Calculated properties

O vacancy with added 2 F near the interface of SiO2 on Si(001) (model 2), 1.4 angstroms inside the SiO$_2$ (amorphous) from interface 1 by DFT-r2SCAN (remark: one site in one model; not checked against measurements) -> binding energy (positive if bound) relative to 2 separate atoms of interstitial F 5.4 Å into the amorphous SiO2 (Fermi level at the VBM of Si) 4.35 eV, binding energy (positive if bound) relative to 2 separate atoms of interstitial F 5.4 Å into the amorphous SiO2 (Fermi level at mid-gap of Si) 3.59 eV, binding energy (positive if bound) relative to 2 separate atoms of interstitial F 5.4 Å into the amorphous SiO2 (Fermi level at the CBM of Si) 2.84 eV